* M-type LuTaO4, under 5 GPa: revPBE (remark: doubtful: it includes the strain energy of another functional's geometry) H − H(P-4m2) -174.2 meV atom⁻¹
* AgScTe2 (P4/mmm, no. 123), under 1 GPa: LDA (remark: doubtful: it includes the strain energy of another functional's geometry) H − H(P-4m2) -129.5 meV atom⁻¹